Simulation summary

Task: estimate the r²SCAN result for a neutral Hf vacancy in Hf2V3Co (space group R-3m) (24-atom cell, from the pure elements).
Answer: defect formation energy 4.99 eV